Simulation summary

1. SnHgSe2 in R3m, sheet, 1 layer: rev-vdW-DF2 E_form -0.08 eV/atom
2. FeNi5 in Cmmm, No. 65: HSEsol magnetic moment 1.21 Bohr magnetons per atom
3. Zr2AlSi2 in P-1, No. 2, Zn-on-Al substitution (Zn(Al)), substitution level 1/6: PBEsol density of states within about 0.4 eV of the Fermi energy 0.407 states/eV per atom
4. CsLiTlBi in R3m, No. 160, neutral missing Li atom (v(Li)), supercell of 32 atoms: r2SCAN average outward displacement of the defect's nearest neighbors -0.080 angstrom, greatest distance moved by any host atom 0.165 angstrom
5. Sr2CaSnTe4 in P2/m, No. 10, neutral missing Sr atom (v(Sr)) (site 2 of 2), supercell of 32 atoms: r2SCAN average outward displacement of the defect's nearest neighbors 0.056 angstrom, greatest distance moved by any host atom 0.144 angstrom
6. Mg3HgS4 in Pmn2_1, No. 31, I-on-S substitution (I(S)) (site 1 of 3), substitution level 1/16: PBEsol theoretical widest DOS gap near the Fermi level E_F 1.724 eV, theoretical E_LUMO − E_HOMO 0.000 eV
7. USb2O6 in C2/m: r2SCAN+D3(BJ) average interlayer distance d 4.940 angstrom
8. TaMoCN in P-3m1, No. 164, P-on-C substitution (P(C)), substitution level 1/8: r2SCAN density of states within about 0.4 eV of the Fermi energy 0.322 states/eV per atom